compound, space group, method, result
Cs2Li2HfSe4, C222, r2SCAN+SOC, valence spin splitting 0.00 meV; valence spin splitting coefficient α 0.06 eV Å; conduction spin splitting 4 meV; conduction spin splitting coefficient α 0.10 eV Å
Rb3Na2AuSb2, R-3m, r2SCAN+SOC, valence spin splitting 0.00 meV; valence spin splitting coefficient α 0.00 eV Å; conduction spin splitting 0.00 meV; conduction spin splitting coefficient α 0.00 eV Å
C23H14O3, P-1, r2SCAN+SOC, valence spin splitting 0.00 meV; valence spin splitting coefficient α 0.00 eV Å; conduction spin splitting 0.00 meV; conduction spin splitting coefficient α 0.00 eV Å
C8H10Br3NO8Pb, P-1, r2SCAN+SOC, valence spin splitting 0.00 meV; valence spin splitting coefficient α 0.00 eV Å; conduction spin splitting 0.00 meV; conduction spin splitting coefficient α 0.00 eV Å
AlMgKH6, P312, r2SCAN+SOC, valence spin splitting 3 meV; conduction spin splitting 0.00 meV
metascolecite (CaAl2Si3O10·2H2O), -, r2SCAN+SOC, valence spin splitting 0.00 meV; conduction spin splitting 0.00 meV
HgRb2Te, Fm-3m, r2SCAN+SOC, valence spin splitting 0.00 meV; valence spin splitting coefficient α 0.00 eV Å; conduction spin splitting 0.00 meV; conduction spin splitting coefficient α 0.00 eV Å
YbCaBr4, Cmmm, r2SCAN+SOC, valence spin splitting 0.00 meV; valence spin splitting coefficient α 0.00 eV Å; conduction spin splitting 0.00 meV; conduction spin splitting coefficient α 0.00 eV Å
C6H8ClNO3, P2_1/c, r2SCAN+SOC, valence spin splitting 0.00 meV; valence spin splitting coefficient α 0.00 eV Å; conduction spin splitting 0.00 meV; conduction spin splitting coefficient α 0.00 eV Å
ZrBiAgS4, Imma, r2SCAN+SOC, valence spin splitting 0.00 meV; valence spin splitting coefficient α 0.00 eV Å; conduction spin splitting 0.00 meV; conduction spin splitting coefficient α 0.00 eV Å
C24H28N2O6, P-1, r2SCAN+SOC, valence spin splitting 0.00 meV; valence spin splitting coefficient α 0.00 eV Å; conduction spin splitting 0.00 meV; conduction spin splitting coefficient α 0.00 eV Å
MgGeSiO5, C2/c, r2SCAN+SOC, valence spin splitting 0.00 meV; valence spin splitting coefficient α 0.00 eV Å; conduction spin splitting 0.00 meV; conduction spin splitting coefficient α 0.00 eV Å